At the r²SCAN+rVV10 shifted to the HSE06 gap level, TlOsH2Br8 (C2/m) shows a long-wavelength refractive index of 2.57, an optical dielectric constant of 6.61, a refractive index n (λ = 589 nm) of 1.83, a long-wavelength refractive-index anisotropy of 0.531, a Δn(589 nm) of 0.930 and an absorption threshold for vertical transitions at α = 1 μm⁻¹ of 1.31 eV.